DFT results

* trigonal Cu₂Sn₂Ca₃As₄ (space group P3̄m1, no. 164): HLE17 theoretical Eg (direct) 0.176 eV
* monoclinic HgCdBeTe₃ (space group Cm, no. 8): HISS theoretical Eg (direct) 1.791 eV
* orthorhombic Au₂RbSbSe₄ (space group I222, no. 23), external pressure of 1.5 GPa: TASK theoretical Eg (direct) 1.357 eV
* NaCuO (space group I4/mmm): PBEsol theoretical Eg (direct) 1.419 eV